With LDA, we obtain for ordered Na₀.₇₅Li₀.₂₅S (P-3m1, #164) (biaxial ε_∥ = +1.2%, (0001) plane) (remark: doubtful) a hole mass (harmonic mean over directions) of 1.206 m_e.
With GGA-PBEsol, we obtain for ordered YSc₀.₅In₀.₅N₂ (R3m, #160) (biaxial ε_∥ = -1.5%, (0001) plane) a hole mass (harmonic mean over directions) of 0.417 m_e, an energy relative to the unstrained cell of 7.677 meV/atom and a mean in-plane stress, positive in tension of -6.326 GPa.